When SnPbSi2Te6 (P312) is calculated with rVV10 (remark: without LO-TO splitting), the top optical phonon is 432 cm⁻¹.
When Ga2Zn (C2/m) is calculated with DFT (PBEsol), the electron-phonon coupling constant λ is 0.957 and the electrons' mean free path at 300 K is 7.678 nm.